First-principles data

1. Ti3Al (space group Pmmn): DFT (r2SCAN) absorption of a small sphere in water (400 to 700 nm) 13 μm²/μm³, absorption of a small sphere in water (700 to 1350 nm) 4.6 μm²/μm³
2. Ti6Ir5Cu (space group Cmmm): DFT (r2SCAN) absorption of a small sphere in water (400 to 700 nm) 11 μm²/μm³, absorption of a small sphere in water (700 to 1350 nm) 4.7 μm²/μm³
3. Ti7NbN8 (space group Fm-3m): DFT (r2SCAN) absorption of a small sphere in water (400 to 700 nm) 48 μm²/μm³, absorption of a small sphere in water (700 to 1350 nm) 1.2 μm²/μm³
4. RuScZn₂ (space group I4/mmm): DFT (r2SCAN) absorption of a small sphere in water (400 to 700 nm) 6.8 μm²/μm³, absorption of a small sphere in water (700 to 1350 nm) 6.2 μm²/μm³
5. Mg₅Sn₃Sr (space group Cmcm): DFT (r2SCAN) absorption of a small sphere in water (400 to 700 nm) 7.9 μm²/μm³, absorption of a small sphere in water (700 to 1350 nm) 1.7 μm²/μm³
6. CuRhV₆ (space group Pm3̄): DFT (r2SCAN) absorption of a small sphere in water (400 to 700 nm) 11 μm²/μm³, absorption of a small sphere in water (700 to 1350 nm) 2.6 μm²/μm³
7. HfNbSnC (space group P63mc): DFT (r2SCAN) absorption of a small sphere in water (400 to 700 nm) 14 μm²/μm³, absorption of a small sphere in water (700 to 1350 nm) 6.1 μm²/μm³
8. AuPtY (space group I4mm): DFT (r2SCAN) absorption of a small sphere in water (400 to 700 nm) 17 μm²/μm³, absorption of a small sphere in water (700 to 1350 nm) 5.8 μm²/μm³